compound; symmetry; system; theory; remark; result; experiment
2H-Si0.5Ge0.5; -; -1% [1-100] uniaxial strain; DFT-LDA; -; min. optical phonon freq. at Γ (imag. as negative) 71.13 1/cm; -
In2AlP3; I-4m2, no. 119; using the In2AlAs3 cell parameters; PET-OMat-S (machine-learned potential); -; min. optical phonon freq. at Γ (imag. as negative) 69.57 1/cm; -
ordered Hg0.5Zn0.5Se; P6_3mc, no. 186; -; DFT (PBEsol); -; min. optical phonon freq. at Γ (imag. as negative) 23.14 1/cm; -
Ru2GeSi; P21; +1.5% uniaxial strain along [010], other dimensions held; PET-OMat-S (machine-learned potential); -; min. optical phonon freq. at Γ (imag. as negative) 117.3 1/cm; -
MoSn2; P6_222, no. 180; ε_biax = +1.6% in the (0001) plane; DFT (PBE); -; min. optical phonon freq. at Γ (imag. as negative) 69.80 1/cm; -
ordered Sn0.25Si0.75; R3m, no. 160; -; SevenNet-0 (machine-learned potential); -; min. optical phonon freq. at Γ (imag. as negative) 93.22 1/cm; -
Na3NbO8; I-42m, no. 121; -; DFT (PBE); -; "min. optical phonon freq. at Γ (imag. as negative) -48.79 1/cm; ⟨ε∞⟩ 2.785; isotropically averaged refractive index n(λ → ∞) 1.669; birefringence (ne − no) 0.032"; -
InCu7O4; C2/m, no. 12; -; MACE-MPA-0 (machine-learned potential); -; min. optical phonon freq. at Γ (imag. as negative) 36.92 1/cm; -
ordered In0.5Ga0.5P0.5As0.5; Pmm2, no. 25; -; PET-MAD-S 1.6+D3(BJ) (machine-learned potential); -; min. optical phonon freq. at Γ (imag. as negative) 73.78 1/cm; -
HfMoTi2O8; Cmm2; -; PET-OMat-S (machine-learned potential); -; min. optical phonon freq. at Γ (imag. as negative) -285.6 1/cm; -
MnFePd2; P4/mmm, no. 123; -; PET-OMat-S (machine-learned potential); not the ground state; min. optical phonon freq. at Γ (imag. as negative) 112.5 1/cm; -
VNbCN; P3m1, no. 156; -; DFT (PBEsol); -; min. optical phonon freq. at Γ (imag. as negative) 198.2 1/cm; -
ordered In0.5Al0.5P0.5Sb0.5; R3m, no. 160; -1% [11-20] uniaxial strain; DFT (PBE); -; min. optical phonon freq. at Γ (imag. as negative) 51.05 1/cm; -
Rb3NbO8; I-42m; -; DFT (PBEsol); -; "min. optical phonon freq. at Γ (imag. as negative) 32.82 1/cm; ⟨ε∞⟩ 2.836; isotropically averaged refractive index n(λ → ∞) 1.684; birefringence (ne − no) -0.010"; -
PtCuAl; P3m1, no. 156; under 9 GPa; MACE-MPA-0 (machine-learned potential); -; min. optical phonon freq. at Γ (imag. as negative) 94.89 1/cm; -
K2MgF2Cl2; I4/mmm, no. 139; -; PET-MAD-S 1.6 (machine-learned potential); -; min. optical phonon freq. at Γ (imag. as negative) -45.50 1/cm; -
RuCo2Si6; P-3m1; -; PET-OMat-S (machine-learned potential); -; min. optical phonon freq. at Γ (imag. as negative) 103.5 1/cm; -
KScTi2O6; Pmm2, no. 25; -; SevenNet-l3i5 (machine-learned potential); -; min. optical phonon freq. at Γ (imag. as negative) -59.05 1/cm; -
TiTa2Al9; Fmmm; +1.5% biaxial strain in the (001) plane; EAM (force field); -; min. optical phonon freq. at Γ (imag. as negative) -44.49 1/cm; -
cubic perovskite CsCaCl3; Pm-3m; +3% biaxial strain in the (110) plane, other dimensions held; DFT-LDA; -; min. optical phonon freq. at Γ (imag. as negative) 31.90 1/cm; -
MgCoTe2; P-4m2, no. 115; -; MACE-MPA-0 (machine-learned potential); not the ground state; min. optical phonon freq. at Γ (imag. as negative) 66.26 1/cm; -
Ti3MoCN3; Amm2, no. 38; -; MACE-MPA-0 (machine-learned potential); -; min. optical phonon freq. at Γ (imag. as negative) 118.7 1/cm; -
scandium oxide; R-3c, no. 167; +2% [0001] uniaxial strain; DFT (PBEsol); -; "min. optical phonon freq. at Γ (imag. as negative) 197.9 1/cm; ⟨ε∞⟩ 4.817; isotropically averaged refractive index n(λ → ∞) 2.195; birefringence (ne − no) -0.067"; unstrained Sc2O3 (Ia-3): electronic permittivity = 3.96 (square of refractive index), refractive index = 1.994 (at 589 nm)
RuTiAl2; Fm-3m; -; MACE-MPA-0 (machine-learned potential); -; min. optical phonon freq. at Γ (imag. as negative) 112.6 1/cm; -
ordered Mg0.25Cd0.5Zn0.25S; P3m1, no. 156; using the MgCd2ZnSe4 cell parameters; DFT (PBEsol); -; min. optical phonon freq. at Γ (imag. as negative) 42.48 1/cm; -
B2 silver fluoride; -; ε_biax = +2% in the (001) plane; DFT (PBEsol); -; min. optical phonon freq. at Γ (imag. as negative) 130.1 1/cm; -
PbCdSe2; R3m; -; SevenNet-l3i5 (machine-learned potential); -; min. optical phonon freq. at Γ (imag. as negative) 18.08 1/cm; -
zinc-blende aluminum phosphide; -; ε_biax = -1% in the (110) plane; DFT (PBEsol); -; min. optical phonon freq. at Γ (imag. as negative) 440.2 1/cm; -
ordered Zn0.5Cd0.5Ga0.5In1.5O4; R3m, no. 160; -; DFT (PBEsol); -; min. optical phonon freq. at Γ (imag. as negative) 80.64 1/cm; -
NaCuVO4; Cmcm, no. 63; -; PET-OMat-S (machine-learned potential); -; min. optical phonon freq. at Γ (imag. as negative) -96.67 1/cm; -
ordered Ga0.5In0.5N; P3m1, no. 156; -; r2SCAN meta-GGA; -; min. optical phonon freq. at Γ (imag. as negative) 105.4 1/cm; -
silver chromium disulfide; R3m, no. 160; ε_biax = +2% in the (0001) plane; DFT (PBEsol); -; min. optical phonon freq. at Γ (imag. as negative) 42.62 1/cm; -